crystal; space group; system; method; remark; result
WV2Si2; P4/mbm; -; rMS-RPBEl; -; electronic density of states near the Fermi level (within about 0.4 eV) 0.729 states/eV per atom
FeCo2; P-3m1; Cu substituting for Fe, 1 in 12; DFT-r2SCAN; -; "electronic density of states near the Fermi level (within about 0.4 eV) 0.713 states/eV per atom; near-E_F spin polarization -61.78 %; cell spin magnetic moment 77.05 Bohr magnetons; maximum spin magnetic moment on a single atom 3.021 Bohr magnetons"
InAgAu; P3m1; substitutional Zn on the In site (site 4 of 4), on 1 of 16 sublattice sites; DFT (LDA); -; electronic density of states near the Fermi level (within about 0.4 eV) 0.294 states/eV per atom
VMo2S4; P-1; W substituting for Mo, 1 in 8; DFT-r2SCAN; doubtful: the cells may differ in a second way, such as a distortion that only some of them made, so their differences needn't come from the stated change; "electronic density of states near the Fermi level (within about 0.4 eV) 0.296 states/eV per atom; maximum spin magnetic moment on a single atom 2.074 Bohr magnetons"
ordered In1.5Ga0.5NAs; Cmm2; -; DFT (LDA); -; electronic density of states near the Fermi level (within about 0.4 eV) 0.162 states/eV per atom
Al6AuPd5; P2/m; neutral antisite Au on the Pd sublattice (site 2 of 3), supercell of 24 atoms; DFT-PBEsol; -; electronic density of states near the Fermi level (within about 0.4 eV) 0.254 states/eV per atom
InPd2Sr; R-3m; neutral Sr self-interstitial, supercell of 32 atoms; DFT-HSE06; -; electronic density of states near the Fermi level (within about 0.4 eV) 0.402 states/eV per atom
Ni3CuRhTa; R3m; -; DFT-r2SCAN; -; "electronic density of states near the Fermi level (within about 0.4 eV) 0.907 states/eV per atom; VRH shear modulus G 113.2 GPa; Young's modulus (Voigt–Reuss–Hill average) 294.6 GPa; enthalpy of mixing ΔH_mix from the F-43m end members TaRhNi4 and TaRhCu4 9.620 meV per atom; ν_H 0.301; polycrystalline longitudinal sound velocity 5.759 km s⁻¹"